Computed values

compound & system & functional & maximum restoring force on the Ru atom [eV/Å] & vertical distance risen by Ru at the point of strongest force [Å] & outgoing angle θ$_{out}$ measured from the normal as the Ru gets clear of the surface [°] & tangential kinetic energy of the ruthenium atom as it breaks free of the surface [eV] & slab KE as Ru clears the surface [eV] & greatest atomic displacement in the substrate at the instant the recoiling Ru escapes [Å] \\
\hline
ruthenium (0001) (clean starting surface, added oxygen coverage 7.9 nm⁻²) & recoil ejection of Ru from the surface, Ru kicked along the outward surface normal with 11.2 eV, bonded by 9 Ru-Ru and 2 Ru-O bonds, 1.16 Å beneath the topmost atom, 0.76 nm² supercell, T = 0 K, single trajectory & r²SCAN molecular dynamics & 5.95 & 0.49 & 28 & 0.09 & 0.90 & 0.35 \\